rhombohedral Gd$_{2}$O$_{3}$ (R-3c, #167) | DFT-r2SCAN | largest local moment: 6.85 μB | volume magnetization μ$_{0M}$: 0.00 T | energy of the lowest non-ferromagnetic order relative to the ferromagnetic state: -5 meV per magnetic atom
orthorhombic GeS$_{2}$ (Ibam, #72) | HSE06+D3 | magnetic moment per atom: 0.00 μ_B/atom
monoclinic NiCs$_{2}$Te$_{2}$ (C2, #5) | r2SCAN+rVV10 | V/N: 39.8 A^3/atom
Sc2Ir2GeSi (Pmc21) | DFT-r2SCAN | magnetic moment per atom: 0.00 μ_B/atom